Computed values

* F-adsorbed Pd(111) (θ = 11.4 F/nm², initially adsorbate-free surface), lateral cell area of 0.79 nm²: r2SCAN+rVV10 (remark: a rebuilt layer, which a real surface needn't reach; from a provisional projection; its electronic state is in doubt; r2SCAN+rVV10's magnetism here may be an artefact) mean ICOHP before the modification step for the back bonds to palladium that remain intact, at a lifted surface palladium atom bonded to 4 of the added fluorine atoms -0.96 eV, ⟨ICOHP⟩ of intact backbonds to Pd after modification (lifted surface Pd bound to 4 added F) -0.33 eV